Within r2SCAN meta-GGA, neutral Ti on the Al site (Ti_Al) (site 2 of 2) in Al4GeO10Ti [Amm2] (48-site supercell) is found to have a net spin moment of the cell of 1 μB and a largest spin moment on one atom of 0.460 μB. A neutral vacancy on the Sn sublattice (V_Sn) in intermetallic UNi4Sn [F-43m] (24-site supercell) was studied in GGA-PBEsol (remark: doubtful), where its net spin moment of the cell equals 0.489 μB. Within GGA-PBEsol, a neutral vacancy on the Mg sublattice (V_Mg) in magnesium yttrium oxide MgY2O4 [Imma] (28-site supercell) is found to have a net spin moment of the cell of 2 μB and a largest spin moment on one atom of 0.423 μB. Within r²SCAN+D3(BJ)-ATM, As incorporated on the Se sublattice (As_Se) (site 2 of 3) in Cs2La2SSe3 [P3m1] (8.33% As doping) is found to have a net spin moment of the cell of 1 μB and a largest spin moment on one atom of 0.557 μB.